DFT results

crystal & space group & case & method & remark & result \\
\hline
SrCo2As2 & I4/mmm & - & WC & doubtful: it includes the strain energy of another functional's geometry & heat of formation -0.63 eV per atom \\
ZrCuGa & P$\bar{6}$m2 & - & DFT-HSE06 & - & average volume per atom 16.7 Å^3/atom \\
YSi2 & P6/mmm & +3.6% shear strain between [0001] and [1-100] & DFT-r2SCAN & - & average nearest-neighbor distance ⟨d$_{NN}$⟩ 2.579 Å; shortest Y–X distance (X in the first shell) 3.031 Å; first-shell Y bond distance (max.) 3.140 Å \\
LiZn$_2$AlO$_4$ & I$\bar{4}$2m & - & PET-MAD-S 1.6 (machine-learned potential) & - & Voigt–Reuss–Hill shear modulus 49.96 GPa; VRH Young's modulus 132.1 GPa; elastic constant C$_{11}$ 155.0 GPa; elastic constant C$_{12}$ 97.88 GPa; elastic constant C$_{13}$ 111.2 GPa; elastic constant C$_{33}$ 163.9 GPa \\